First-principles data

TaNbV$_3$ in Cm by r2SCAN meta-GGA => mean interatomic distance between niobium and its 8 nearest neighbouring atoms 2.752 Å, mean interatomic distance between vanadium and its 8 nearest neighbouring atoms 2.677 Å
Ti2NbCo6Ga3 in Immm by r2SCAN meta-GGA => mean interatomic distance between niobium and its 8 nearest neighbouring atoms 2.538 Å
Ta3W6Nb2Mo in Immm by r2SCAN meta-GGA => mean interatomic distance between niobium and its 8 nearest neighbouring atoms 2.779 Å
Nb$_3$V$_2$Cr in Cmmm by r2SCAN meta-GGA => mean interatomic distance between niobium and its 8 nearest neighbouring atoms 2.715 Å
Ti$_3$NbAl$_2$Ru$_6$ in C2/m by r2SCAN meta-GGA => mean interatomic distance between niobium and its 8 nearest neighbouring atoms 2.646 Å, mean interatomic distance between aluminum and its 8 nearest neighbouring atoms 2.646 Å
Nb2V3Zn in Amm2 by r2SCAN meta-GGA => mean interatomic distance between niobium and its 8 nearest neighbouring atoms 2.716 Å